Simulation summary

Formula; Symmetry; System; Method; Remark; Result
WSi₂ (tungsten silicide); I4/mmm, No. 139; random distribution of interstitial nitrogen, c = 12.2/100 per lattice site; GGA-PBEsol; a cell changed shape, which a film might not allow; "shortest N–N distance 2.40 Å; minimum interatomic distance r_min for N-W pairs 2.01 Å; minimum interatomic distance r_min for N-Si pairs 1.70 Å; shortest W–W distance 2.83 Å; minimum interatomic distance r_min for W-Si pairs 2.38 Å; shortest Si–Si distance 2.31 Å"
Ir; Fm-3m, No. 225; random distribution of interstitial nitrogen, c = 2.9/100 per lattice site; GGA-PBEsol; -; "shortest N–N distance 2.65 Å; minimum interatomic distance r_min for N-Ir pairs 1.88 Å; shortest Ir–Ir distance 2.49 Å"
amorphous W₆₀N₁₅O₂₅ (a-W₆₀N₁₅O₂₅); -; from a melt-quench simulation; GGA-PBEsol; "its elements have begun to separate, so it may depend on the cell's size; a learned potential made the glass"; "shortest N–N distance 2.47 Å; separation of the closest N–O pair 2.41 Å; separation of the closest N–W pair 1.87 Å; shortest O–O distance 2.26 Å; separation of the closest O–W pair 1.77 Å; shortest W–W distance 2.49 Å"
W₂N (tungsten nitride); I4₁/amd, No. 141; random vacancies on the N sublattice, 12.0 defects per 100 lattice sites, i.e. 36% of the N sublattice; GGA-PBEsol; -; "shortest N–N distance 2.71 Å; minimum interatomic distance r_min for N-W pairs 2.04 Å; shortest W–W distance 2.64 Å"